Calculated properties

monoclinic HfO2 (P21/c), S on O's site next to a vacancy of O, charge -1, spin 1/2, on the O site with 3 Hf at a mean 2.08 Å and the O site with 3 Hf at a mean 2.08 Å, about C1 symmetry, nucleus: Hf with 7 O at 2.05 to 2.24 Å, 3.49 Å from the atom with the most spin by HSE06 (remark: hardly checked against measurements for such a metal; this charge is never the stable one; the orbital term is left out, and may be large; the isotropic part lacks core polarization) → isotropic ¹⁷⁷Hf hyperfine coupling a 12.3 MHz, axial ¹⁷⁷Hf hyperfine coupling b (A∥ = a + 2b) -0.35 MHz